{"formula": "zinc blende SiGe", "case": "H interstitial defect paired with a Ga-for-Si substitution, an ordered alloy, charge -1, spin 1/2, about Cs symmetry, nucleus: Ge with 4 Si at 2.39 to 2.40 Å, 5.81 Å from the atom with the most spin", "xc": "PBEsol on HSE06 geometries", "remark": "this charge is never the stable one; probably depends on the cell's size; the isotropic part lacks core polarization", "isotropic ⁷³Ge hyperfine coupling a [MHz]": -19.6, "axial ⁷³Ge hyperfine coupling b (A∥ = a + 2b) [MHz]": -0.14}
{"formula": "argutite (germania)", "case": "Si-for-Ge substitution paired with a Ga-for-Ge substitution, charge 0, spin 1/2, about Cs symmetry, nucleus: Ge with 6 O at 1.87 to 1.92 Å, 4.27 Å from the atom with the most spin, mean of 2 alike", "xc": "DD-PBE0 on HSE06 geometries", "remark": "the isotropic part lacks core polarization", "isotropic ⁷³Ge hyperfine coupling a [MHz]": 1.80, "axial ⁷³Ge hyperfine coupling b (A∥ = a + 2b) [MHz]": -0.10}
{"formula": "α-germanium", "case": "Fe interstitial defect, at the measured lattice, charge +1, spin 3/2, about C3v symmetry, nucleus: Ge with 4 Ge at 2.44 to 2.45 Å, 4.73 Å from the atom with the most spin, mean of 3 alike", "xc": "DD-PBE0 on HSE06 geometries", "remark": "the isotropic part lacks core polarization", "isotropic ⁷³Ge hyperfine coupling a [MHz]": -1.32, "axial ⁷³Ge hyperfine coupling b (A∥ = a + 2b) [MHz]": -0.12}
{"formula": "low quartz (silica)", "case": "Na interstitial defect paired with a Ge-for-Si substitution, charge 0, spin 1/2, about C1 symmetry, nucleus: Ge with 4 O at 1.82 to 1.91 Å, part of the defect and with the most spin", "xc": "r2SCAN on HSE06 geometries", "remark": "this charge is never the stable one; the isotropic part lacks core polarization", "isotropic ⁷³Ge hyperfine coupling a [MHz]": -751, "axial ⁷³Ge hyperfine coupling b (A∥ = a + 2b) [MHz]": -13.7}
{"formula": "A-type lanthana", "case": "Ge-for-La substitution paired with a Ge-for-La substitution, charge -1, spin 1/2, about C1 symmetry, nucleus: Ge with 3 O at 1.78 to 1.82 Å, part of the defect and with the most spin", "xc": "r2SCAN on HSE06 geometries", "remark": "this charge is never the stable one; the isotropic part lacks core polarization", "isotropic ⁷³Ge hyperfine coupling a [MHz]": -502, "axial ⁷³Ge hyperfine coupling b (A∥ = a + 2b) [MHz]": -18.9}